- InTaF3 [Cmcm]: r²SCAN crystallographic density Dx 6.45 g/cm3, E_hull (compound itself excluded from the hull) 244 meV per atom, cohesive energy of the solid 4.86 eV atom⁻¹, DOS(EF) 0.13 per eV per atom
- Mg5Si [P-62m]: r²SCAN crystallographic density Dx 2.00 g/cm3, E_hull (compound itself excluded from the hull) 186 meV per atom, cohesive energy of the solid 2.12 eV atom⁻¹, DOS(EF) 0.30 per eV per atom
- VCu2Bi [P4/mmm]: r²SCAN+rVV10 crystallographic density Dx 9.74 g/cm3, E_hull (compound itself excluded from the hull) 78 meV per atom, cohesive energy of the solid 3.88 eV atom⁻¹, DOS(EF) 0.34 per eV per atom
- GdScB4 [P6/mmm]: r²SCAN crystallographic density Dx 6.06 g/cm3, cohesive energy of the solid 6.17 eV atom⁻¹, DOS(EF) 0.307 per eV per atom
- MgHfAl [P3]: r²SCAN crystallographic density Dx 6.45 g/cm3, E_hull (compound itself excluded from the hull) 37 meV per atom, cohesive energy of the solid 4.17 eV atom⁻¹, DOS(EF) 0.35 per eV per atom
- SrCaSn [Pnma]: r²SCAN crystallographic density Dx 3.90 g/cm3, E_hull (compound itself excluded from the hull) -36 meV per atom, cohesive energy of the solid 3.19 eV atom⁻¹
- Cs7(CN)Cl6 [P1]: r²SCAN crystallographic density Dx 3.85 g/cm3, E_hull (compound itself excluded from the hull) 22 meV per atom, cohesive energy of the solid 3.54 eV atom⁻¹
- Hf2Ta4VW6 [Cm]: r²SCAN crystallographic density Dx 16.17 g/cm3, E_hull (compound itself excluded from the hull) 62 meV per atom, cohesive energy of the solid 7.53 eV atom⁻¹, DOS(EF) 0.54 per eV per atom